crystal & symmetry & theory & result \\
\hline
monoclinic Pd$_3$Mn$_2$Mg & C2/m & DFT (r2SCAN) & theoretical energy gap 0.00 eV \\
orthorhombic Ir$_2$FeMn$_3$ & Amm2 & DFT (r2SCAN) & magnetic moment per atom 0.07 Bohr magnetons per atom \\